## Sc2Lu2N2O3 [Cm]
GGA-PBEsol results
enthalpy of formation: -2.67 eV atom⁻¹

## AlCuS2 [P-4m2]
r²SCAN results
enthalpy of formation: -0.97 eV atom⁻¹

## BaIn2SnO6 [R3]
r²SCAN results
enthalpy of formation: -2.05 eV atom⁻¹

## InSc3S6 [R3]
r²SCAN results
enthalpy of formation: -1.83 eV atom⁻¹